Within DFT-r2SCAN, Pt1 Ti1 Zn2 [Fm-3m] (NSP calculation) is found to have an enthalpy of formation of -0.52 eV/atom.
the S1 Zn2 Zr4(31-1) surface [C2/m] was studied in DFT-r2SCAN, where its surface energy γ equals 1.35 J/m2.
Within DFT-r2SCAN, B7 Ga24 N32 W1 [P1] is found to have a density of 5.94 g/cm³ and a cohesion energy of 4.81 eV/atom.
Within DFT-r2SCAN, Fe1 Pt2 [I4/mmm] is found to have a magnetic moment per atom of 1.30 μB per atom.
Within DFT-r2SCAN, Ni3 Sb1 [Pm-3m] is found to have a bulk modulus B of 184 GPa.
antiperovskite Ca3TlN was studied in DFT-r2SCAN, where its bulk modulus B equals 53 GPa.
Er3CuAu2Al3 [P-62m] was studied in DFT-r2SCAN, where its spin polarization P of the electric current (P < 0 for minority spin) equals 0.00 %, its ħω_p (minimum over directions) equals 3.53 eV, its largest principal plasma frequency equals 4.77 eV, its ρ × λ equals 16.0 10⁻¹⁶ Ω m², its (ρλ)_min (best transport axis) equals 11.9 10⁻¹⁶ Ω m² and its ρ × λ (worst-case axis) equals 19.4 10⁻¹⁶ Ω m².
Ba24Sr7MnO32 [R3m] was studied in DFT-r2SCAN, where its shear modulus of elasticity equals 31 GPa and its Young's modulus equals 81 GPa.
Within DFT-r2SCAN, Cu2HfSe3 [C2/m] is found to have an energy cost of the most favourable interchange of two atoms of different species of 1.59 eV.
the B20 FeGe(111) surface [P2_13] was studied in DFT-r2SCAN, where its surface energy γ equals 1.27 J/m2.
Ag1 S1 Sb1 [Pnma] was studied in r²SCAN+rVV10, where its density equals 5.45 g/cm³, its decomposition energy ΔE_d (compound minus competing phases) equals 72 meV per atom and its cohesion energy equals 3.12 eV/atom.
C3 La2 N6 [C2/m] was studied in DFT-r2SCAN, where its elongation of the Wulff polyhedron equals 1.6, its Wulff shape flatness equals 1.29, its dominant facet family's share of the equilibrium crystal shape (ECS) area equals 33 %, its average surface energy of the equilibrium crystal shape equals 0.60 J/m2, its E_form (5 nm NP) equals -0.844 eV/atom and its Wadell sphericity of the Wulff polyhedron equals 0.86.
Al16 Ca1 Ni7 O32 [Cm] was studied in r²SCAN+U, where its bulk modulus B equals 203 GPa.
Within r²SCAN+rVV10, Al1 C3 Cl5 N1 S2 [P-1] is found to have a calculated smallest direct gap of 0.90 eV.
The Au_{i} defect in Mg2 Si1 [Fm-3m] was studied in the study of a defect (r²SCAN, against HSE06's band edges), where its formation energy of the defect with the Fermi level at mid-gap, under growth conditions that favour it equals 1.57 eV and its formation energy of the interstitial with the Fermi level at midgap, referenced to the pure element equals 0.64 eV.
Within DFT-r2SCAN, Ce2Ta3O8Se2 [Pnnm] is found to have a V/N of 15.1 Å^3/atom.
Within DFT-r2SCAN, K1 Nb1 Nd2 O6 [C2/m] (remark: 4f moments left out) is found to have a magnetic moment per atom of 0.00 μB per atom.
Ga4 O8 Ti1 [C2/m] was studied in DD-r²SCANH with spin-orbit coupling, where its minimum direct energy gap less the fundamental gap with the dielectric-dependent hybrid DD-r²SCANH equals 0.02 eV.
Within DFT-r2SCAN, As3 Cd2 P1 Si2 [C2] is found to have a density of 4.80 g/cm³, a decomposition energy ΔE_d (compound minus competing phases) of 3 meV per atom and a cohesion energy of 3.16 eV/atom.
Cr1 Ga2 Te4 [P-3m1] (scheme: MBD-FI, parts: layers) was studied in HSE06 without dispersion (on r²SCAN+rVV10's structures), where its HSE06 interlayer binding energy without van der Waals correction equals -0.9 meV/Å².
Within r²SCAN+rVV10, K3Na2AuP2 [P63/mmc] is found to have a V/N of 28.1 Å^3/atom.
C40 NbGe2 was studied in DFT-r2SCAN, where its magnetic moment per atom equals 0.00 μB per atom.
Au3 In6 Sr2 [P-62m] was studied in DFT-r2SCAN, where its enthalpy of formation equals -0.55 eV/atom.
Ca3Si2O6(OH)2·2H2O [Cc] was studied in r²SCAN+rVV10, where its bulk modulus B equals 82 GPa.